First-principles data

With r2SCAN+rVV10//rev-vdW-DF2, we obtain for Ti(HF)(NH)F adsorbed on the N/Ti termination of TiN(100) (remark: the same calculation in rev-vdW-DF2 missed its lab check; some starts fell apart, so it may be short-lived) a ΔE_form (ref. Ti(s), HF(g), NH3(g), H2(g)) of -3.31 eV.